{"compound": "(110)-oriented ZrCoNiZn surface", "space_group": "F-43m", "system": "t_film = 8.5 Å", "method": "OFR2", "remark": "doubtful: it includes the strain energy of another functional's geometry", "surface energy [J/m2]": 1.81}
{"compound": "(010)-oriented Ag2Te3S surface", "space_group": "Cc", "system": "t_film = 12.0 Å", "method": "PBEsol", "surface energy [J/m2]": 0.36}